Computed values

gas-phase ligand-exchange reaction HfCl4 + SiH2Cl2 → HfHCl3 + SiHCl3
functional: r2SCAN-D4//ωB97X-D3(BJ)
remark: not checked against measurements; a lower saddle may exist
enthalpy of the singlet transition state for step 2 of 2 relative to the separated reactants at 298 K: 116.1 kJ/mol

a-InGaZnO4 at a low density of 5.24 g/cm³, In atom (with a share of the trapped electrons; neighbours O at 2.12, 2.15 and 2.23 Å; nearest metal Ga at 2.72 Å; 3.9 Å from the defect) at an O vacancy holding one H (charge -1; as H on metal; the missing O was bonded to 2 In and 1 Ga; nearest metals Ga at 1.8 Å, In at 2.2 Å, In at 2.5 Å, Ga at 3.2 Å and In at 3.5 Å)
functional: LAK ΔSCF on r2SCAN geometries
remark: not checked against measurements; a learned potential made the glass; metals trap two of the electrons, and in HSE06 such forms are almost never as stable as charge +1; includes a lasting rearrangement of the glass; without the cell's charged background, about 0.2 eV higher per unit of positive charge
EB(In 3d) − ⟨EB(In 3d, defect-free film)⟩: -0.31 eV

adsorbed N2H4 on Mo(110) with preadsorbed O at 6.2 atoms/nm², surface cell area 1.12 nm²
functional: rev-vdW-DF2
remark: this method missed its lab check on clean surfaces
adsorption energy E_ads (negative = bound): -1.65 eV
weakening of adsorption relative to the clean surface (positive if weaker): 0.08 eV

fragmentation of RhO into rhodium and oxygen atoms in the vapor phase
functional: ωB97M-V//ωB97X-D3(BJ)
remark: not checked against measurements; a ground state's spin is unsure; an atom's spin-orbit lowering may be too small
BDE(0 K): 4.05 eV

c-boron nitride, diffusion of interstitial C, path: the lowest for long-range travel, charge 0
functional: hybrid DFT (HSE06)
remark: a rival form or path lies close; not checked against measurements
ΔVm (> 0 if the migration barrier rises under compression): -0.2 Å3
biaxial strain sensitivity of the activation energy for migration, (001) plane, tension positive, signed minimum over orientations: -105 meV/%
highest slope of migration energy vs. tensile biaxial strain in the (001) plane among hop orientations: 185 meV/%
(∂Em/∂ε)_min over orientations, uniaxial stress along [110], tension positive: -171 meV/%
highest change in migration barrier per unit tensile strain over all orientations, uniaxial stress along [110]: 117 meV/%

removal of one chlorine atom from an isolated WClBr molecule to leave WBr
functional: B2GP-PLYP-D3(BJ)//ωB97X-D3(BJ)
remark: not checked against measurements; a ground state's spin is unsure
BDE(0 K): 4.58 eV

nickel disilicide (NiSi2) (space group Fm-3m), C substituting for Ni in an off-center position
functional: DFT (PBEsol)
remark: not checked against measurements; the real crystal may never be dilute in its defects
relative formation energy of C (most stable site = 0) under extreme Ni-rich conditions, at which a native defect forms at no energy cost: 0.00 eV
relative formation energy of C (most stable site = 0) under extreme Si-rich conditions, at which a native defect forms at no energy cost: 0.00 eV
formation energy above that of the most favorable C site, for chemical potentials at the middle of their allowed range: 0.00 eV

W-site-doped 2H-WS2 (P63/mmc) with an atomic ratio V/(W + V) of 4.17% (7.7×10²⁰ cm⁻³), bulk layered structure, periodically repeated neutral impurities, r2SCAN+rVV10 lattice of the pure host, spin-orbit coupling not included
functional: r2SCAN on r2SCAN+rVV10 geometries
remark: the same calculation in HSE06 missed its lab check
plasma effective mass of holes (undoped host, rigid bands, same carrier density): 0.791 m_0
unscreened free-carrier plasma energy from rigid emptying of the undoped host's valence bands to the same hole concentration: 1.16 eV

HfZrO4 (space group Pc), W on Hf's site, net spin 0 μB at charge +2 and 1 μB at charge +1
functional: HISS
remark: such values missed their lab check
spectral width of the emission at T = 0 K (e⁻ capture, initial q = +2): 0.55 eV

polar dissociation of an isolated SeCl(NCO) molecule to SeCl⁺ and NCO⁻ by electron impact
functional: B2GP-PLYP-D3(BJ)//ωB97X-D3(BJ)
remark: not checked against measurements
reaction threshold energy from thermochemistry at 0 K: 8.22 eV

(21-33) twin interface in TaN (WC type)
functional: DFT (PBEsol)
remark: not checked against measurements; a lower structure may exist; the cut leaves faces that lie above the crystal's plain ones
work of separation (W_sep): 4.27 J m⁻²

a-In–Ga–Zn–O with cation ratio In:Ga:Zn = 1:3:2, Zn atom (bonded to 4 O at 1.94 to 2.03 Å), defect-free, melt-quenched sample 5
functional: DFT (r2SCAN)
remark: such values missed their lab check; a learned potential made the glass
⁶⁷Zn quadrupolar coupling constant C_Q: -13.9 MHz
quadrupole asymmetry parameter η: 0.55